[r2SCAN+D3(BJ)] CaO₆Sn₂Zn₃ (P4mm): density of states within about 0.4 eV of the Fermi level = 0.029 states/eV per atom
[r²SCAN] ordered InP₀.₃₇₅Sb₀.₆₂₅ (C222): density of states within about 0.4 eV of the Fermi level = 0.402 states/eV per atom
[r²SCAN] Al₈Co₄IrNi₂Pt (Fmm2), fixed Ru₄IrPtNi₂Al₈ cell: density of states within about 0.4 eV of the Fermi level = 0.319 states/eV per atom, spin polarisation near the Fermi level = 15.12 %, largest spin moment on one atom = 1.066 μB
[HSE06] Ag₂Ga₂MgY₂ (P1), ordered P1 structure: density of states within about 0.4 eV of the Fermi level = 0.471 states/eV per atom
[HSE12] CrMo₅Ta₆ (Immm), biaxially strained by +3% in the (010) plane: density of states within about 0.4 eV of the Fermi level = 0.643 states/eV per atom
[r²SCAN] Ba₄Ge₄MgZn₃ (Imm2): density of states within about 0.4 eV of the Fermi level = 0.247 states/eV per atom
[r2SCAN+D3(BJ)] Mo₃Nb₂Se₁₀ (Cm), pressurized to 3 GPa (remark: doubtful: the average over energy may be far from the value at the Fermi level itself, and can even change the other way): density of states within about 0.4 eV of the Fermi level = 0.263 states/eV per atom
[r²SCAN] tetragonal Ge₃Nb₅, pressurized to 15 GPa: density of states within about 0.4 eV of the Fermi level = 0.388 states/eV per atom
[PBEsol] TiAu4 (Pnma): density of states within about 0.4 eV of the Fermi level = 0.436 states/eV per atom
[r²SCAN] nickelphosphide (trinickel phosphide), +1.2% strain applied along the [001] axis: density of states within about 0.4 eV of the Fermi level = 0.614 states/eV per atom, energy relative to the unstrained cell = 0.608 meV/atom, uniaxial stress, positive in tension = 1.726 GPa
[r2SCAN+rVV10] Fe₂Ni₉Si (P4/mmm): density of states within about 0.4 eV of the Fermi level = 0.578 states/eV per atom, spin polarisation near the Fermi level = -48.48 %, largest spin moment on one atom = 3.227 μB
[rMGGAC] O₄VW (I4₁md): density of states within about 0.4 eV of the Fermi level = 0.349 states/eV per atom
[PBEsol] As₂Ba₃Cr₂O₅Sc₂ (I4/mmm), biaxially strained by -3% in the (100) plane: density of states within about 0.4 eV of the Fermi level = 0.280 states/eV per atom, largest spin moment on one atom = 2.568 μB, energy relative to the unstrained cell = 14.10 meV/atom, mean in-plane stress, positive in tension = -4.511 GPa
[PBEsol] Ba₃FeO₉Sn₂ (P3̄m1), pressurized to 10 GPa: density of states within about 0.4 eV of the Fermi level = 0.191 states/eV per atom, spin polarisation near the Fermi level = -6.52 %, largest spin moment on one atom = 2.983 μB
[r²SCAN] Sc2Ni2Ge3 (Cmcm), -1.5% biaxial strain in the (001) plane: density of states within about 0.4 eV of the Fermi level = 0.434 states/eV per atom, energy relative to the unstrained cell = 5.541 meV/atom, mean in-plane stress, positive in tension = -3.812 GPa
[r2SCAN+rVV10] R-phase NiTi (P3̄), under +1.12% shear between [0001] and [11̄00]: density of states within about 0.4 eV of the Fermi level = 1.075 states/eV per atom
[BEEF-vdW] Co3Au3In2 (Pm): density of states within about 0.4 eV of the Fermi level = 0.963 states/eV per atom, largest spin moment on one atom = 1.494 μB
[r²SCAN] CFeSi (C2/m), spin polarisation off: density of states within about 0.4 eV of the Fermi level = 0.537 states/eV per atom, energy relative to the ferromagnetic start = 97.00 meV per Fe atom
[LDA+SOC] Ag₂MnSb₂Te₆ (C2/m): density of states within about 0.4 eV of the Fermi level = 0.439 states/eV per atom, largest spin moment on one atom = 3.591 μB, largest orbital moment on one atom, in size = 0.084 μB
[vdW-DF-C09] Al₆SrZn₄ (P6̄m2) (remark: doubtful): density of states within about 0.4 eV of the Fermi level = 0.370 states/eV per atom
[PBEsol] Al₂CuGaMn₂ (I4/mmm): density of states within about 0.4 eV of the Fermi level = 0.455 states/eV per atom, largest spin moment on one atom = 2.272 μB
[AM05] Hf₄MnTa₄Ti₇ (P4̄3m): density of states within about 0.4 eV of the Fermi level = 1.585 states/eV per atom
[PBEsol] Ge₄Hf₃Sb₄Sc (P1̄): density of states within about 0.4 eV of the Fermi level = 0.403 states/eV per atom, energy relative to the I4mm order = 0.465 meV/atom
[HSE06] Au₅Mg₃PdZn₃ (Imm2), +0.5% strain applied along the [100] axis: density of states within about 0.4 eV of the Fermi level = 0.226 states/eV per atom, energy relative to the unstrained cell = 0.210 meV/atom, uniaxial stress, positive in tension = 0.490 GPa
[HISS] GeLa₂Lu₂OSi (Cmmm): density of states within about 0.4 eV of the Fermi level = 0.580 states/eV per atom
[HSE06] Mg8Ag6AlGa (I4/mmm): density of states within about 0.4 eV of the Fermi level = 0.262 states/eV per atom
[PBEsol] Ge₆Pt₇Zr₄ (Im3̄m), pressurized to 2.5 GPa: density of states within about 0.4 eV of the Fermi level = 0.723 states/eV per atom
[TASK] Pt₃Se₇TaTe (Pm): density of states within about 0.4 eV of the Fermi level = 0.367 states/eV per atom
[r2SCAN+D3(BJ)] VMo3Se6Te2 (P3m1): density of states within about 0.4 eV of the Fermi level = 0.122 states/eV per atom, spin polarisation near the Fermi level = -20.05 %, largest spin moment on one atom = 1.063 μB
[r²SCAN] Ge₃Y₄ (I4̄3d), pressurized to 1.5 GPa: density of states within about 0.4 eV of the Fermi level = 0.401 states/eV per atom
[vdW-DF-cx] C₂SiTi₃ (P6₃/mmc): density of states within about 0.4 eV of the Fermi level = 0.313 states/eV per atom
[GFN1-xTB (tight binding)] Se₈TaW₃ (P6̄m2), +1% strain applied along the [112̄0] axis: density of states within about 0.4 eV of the Fermi level = 0.329 states/eV per atom, energy relative to the unstrained cell = 0.898 meV/atom, uniaxial stress, positive in tension = 1.528 GPa